Computed values

r2SCAN run on F8 Li2 U1 (space group I4/mmm) finished: enthalpy of formation = -3.31 eV atom⁻¹
mBJ run on Ag1 Cu1 Li10 O8 (space group C2/m) finished: conduction-band effective mass = 1.39 mₑ
PBEsol run on Nb1 Sc2 Zn1 (space group P4/mmm), point defect Mo_Nb, 1 in 8 (remark: doubtful: the average over energy may be far from the value at the Fermi level itself, and can even change the other way) finished: near-Fermi-level density of states (DOS, window half-width ≈ 0.4 eV) = 0.937 states/eV per atom
BEEF-vdW run on Ag1 La6 Mg5 (space group Cmmm), (100) surface, 8.2 Å film (remark: doubtful: it includes the strain energy of another functional's geometry) finished: surface energy σ = 0.84 J/m^2
PBEsol run on Au1 Pd4 W1 (space group Pmmm) finished: enthalpy of formation = -0.12 eV atom⁻¹
r2SCAN run on In1 Sb1 Se5 Sn2 (space group P21), point defect Tl_Sn (2-fold site), 1 in 8 (remark: doubtful: it includes the strain energy of another functional's geometry) finished: substitutional energy = 0.07 eV
r2SCAN run on Ga3 Pd1 Sr3 (space group P-1), neutral point defect V_Ga (next to 1 Ga and 1 Pd), 28-atom cell finished: maximum change in position of a host atom = 0.468 Å
PBEsol run on K1 P1 Zn1 (space group P-6m2) finished: theoretical largest eigenvalue gap in the neighborhood of the Fermi level = 0.829 eV, theoretical energy gap between occupied and unoccupied states = 0.829 eV
r2SCAN run on Al4 Pt2 Ti1 (space group R-3m), (11-20) surface, 10.7 Å film (remark: doubtful) finished: near-Fermi-level density of states (DOS, window half-width ≈ 0.2 eV) = 0.402 states/eV per atom, maximum spin magnetic moment on a single atom = 0.825 Bohr magnetons, DOS spin polarization near EF = 8.97 %
HISS run on Ni5 Pd1 (space group P-6m2), (11-20) surface, 5.1 Å film finished: E_vac − EF = 4.36 eV
r2SCAN run on Al3 Ni5 (space group Cmmm), point defect As_Al (next to 4 Al and 8 Ni), 1 in 12 finished: near-Fermi-level density of states (DOS, window half-width ≈ 0.4 eV) = 0.485 states/eV per atom
r2SCAN run on Ir2 Ti1 (space group Cmmm), (100) surface, 5.8 Å film finished: surface energy σ = 3.19 J/m^2
HSE06 run on In3 N8 Sc3 Y2 (space group P-4m2) finished: theoretical largest eigenvalue gap in the neighborhood of the Fermi level = 1.235 eV, theoretical energy gap between occupied and unoccupied states = 1.235 eV
PBEsol+DMFT run on Cu3V2O8 (space group P21/c), Mn substituting for Cu (site 1 of 2), 1 in 6 (remark: not the ground state) finished: maximum dynamically screened moment of a d shell in the paramagnetic state = 4.581 Bohr magnetons, maximum short-time (τ = 0) d-shell moment = 4.627 Bohr magnetons
HSE06 run on Al2 Co1 Ni2 Pt1 (space group P4mm), point defect Cu_Co, 1 in 4 finished: near-Fermi-level density of states (DOS, window half-width ≈ 0.4 eV) = 0.323 states/eV per atom, DOS spin polarization near EF = -5.05 %, net spin magnetisation per cell = 6.39 Bohr magnetons, maximum spin magnetic moment on a single atom = 1.963 Bohr magnetons
HSE06 run on Ag3 Pt2 (space group I4/mmm), (101) surface, 8.3 Å film (remark: doubtful: it includes the strain energy of another functional's geometry) finished: surface energy σ = 1.14 J/m^2
r2SCAN+SOC run on Al2 In2 N3 P1 (space group Pm), neutral point defect V_P (next to 1 Al and 3 In), 32-atom cell, from the pure elements (remark: doubtful: it includes the strain energy of another functional's geometry) finished: formation enthalpy = 0.23 eV
HSE06 run on Hf2 P5 Ti2 (space group C2/m) (remark: doubtful: it includes the strain energy of another functional's geometry) finished: mixing enthalpy with respect to I4/m Ti4P5 and I4/m Hf4P5 = 27.46 meV per atom
TM run on Sr2Sn2Bi, (110) film, about 9 Å thick (on the ordered crystal's own axes), with Ge for the outermost Sn (remark: doubtful) finished: near-Fermi-level density of states (DOS, window half-width ≈ 0.2 eV) = 0.686 states/eV per atom
HSE06 run on Ag1 Al2 Zr2 (space group P4/mbm), (100) surface, 16.6 Å film finished: E_vac − EF = 3.82 eV
HISS run on cinnabar CdTe (space group P3121), point defect Ni_Cd, 8.33% Ni (remark: doubtful) finished: net spin magnetisation per cell = 2 Bohr magnetons, maximum spin magnetic moment on a single atom = 1.617 Bohr magnetons
PBEsol run on wurtzite-stannite Ag2ZnGeS4, (110) surface, 10.2 Å film finished: surface energy σ = 0.23 J/m^2
PET-OMAD-S (machine-learned potential) run on Ba2 Ga1 Pd4 Zn3 (space group P-4m2), neutral point defect Zn_Pd (site 3 of 3), 30-atom cell, from the pure elements finished: formation enthalpy = 1.03 eV
MACE-MPA-0+D3(BJ) (machine-learned potential) run on ordered Mg0.75Cd0.25O (space group Cmmm), point defect S_O (next to 1 Cd and 5 Mg), 1 in 16 finished: substitutional energy = 3.96 eV